| Compound | Symmetry | Case | Method | Remark | Result |
|---|---|---|---|---|---|
| monoclinic intermetallic Nb3MoCo8 | Cm, monoclinic | neutral vacant Co site (site 2 of 6), supercell of 36 atoms | HSEsol | - | density of states within about 0.4 eV of the Fermi energy 0.777 states/eV per atom |
| monoclinic intermetallic FeCoNi2 | Pm, monoclinic | - | MACE-MPA-0 (machine-learned potential) | doubtful: it relaxed to a cell whose proportions differ from the given one's by over 8% | bulk modulus B 186 GPa |
| Fe5Si3 | P63/mcm | Pd substituting for Si, 16.7% Pd | HSE | - | density of states within about 0.4 eV of the Fermi energy 0.302 states/eV per atom; spin polarization near E_F -39.94 %; total magnetization of the cell 25.2 μB; maximum spin magnetic moment on a single atom 3.043 μB |
| K6O2ClBr | Cmmm | - | M06 | - | calculated largest eigenvalue gap in the neighborhood of the Fermi level 2.811 eV; calculated energy gap between occupied and unoccupied states 2.811 eV |